Simulation summary

TlBiSiS4 [P21/c] | r²SCAN+rVV10 | mean net atomic charge of Tl from Bader analysis 0.69 e | mean net atomic charge of Bi from Bader analysis 1.42 e | mean net atomic charge of Si from Bader analysis 2.69 e | mean net atomic charge of S from Bader analysis -1.20 e
hexagonal Pd5Sr [P6/mmm, no. 191] | DFT-r2SCAN | resistivity–mean free path product along the worst axis 13.3 ×10⁻¹⁶ Ω m²
orthorhombic Zn3Ba2 [Immm, no. 71] | DFT-r2SCAN | wavelength of the dip in R(λ) 440 nm | R at the reflectance dip 42 %
tetragonal Ni15Fe4Si [P4/mmm, no. 123] | DFT-r2SCAN | shortest Ni–Ni bond length 2.45 Å | first-neighbor distance r(Ni–Si) 2.45 Å | first-neighbor distance r(Fe–Ni) 2.48 Å